Within r2SCAN+U, Mn4(PO4)3 (P-1) is found to have a nearest neighbours (P–O) of 1.49 Å and a nearest neighbours (Mn–O) of 1.85 Å.
Within r²SCAN, tetragonal Sr4Mg3Ga (P4/mmm, No. 123) is found to have an electrons per atom (filled shells, Ga 4s) of 1.7, a band centre from the Fermi level (filled shells, Ga 4s) of -5.62 eV, an electrons per atom (filled shells, Ga 4p) of 2.9 and a band centre from the Fermi level (filled shells, Ga 4p) of -1.03 eV.
Y2Au3Al4Si (P-4m2) was studied in r²SCAN, where its mean Bader charge (Y) equals 1.74 e, its mean Bader charge (Au) equals -2.95 e, its mean Bader charge (Al) equals 1.70 e and its mean Bader charge (Si) equals -1.42 e.
Within r2SCAN+rVV10, triclinic C6H18Cl3InO3S3 (P-1, No. 2) is found to have a nearest neighbours (H–C) of 1.09 Å, a nearest neighbours (O–S) of 1.53 Å, a nearest neighbours (In–O) of 2.20 Å and a nearest neighbours (In–Cl) of 2.46 Å.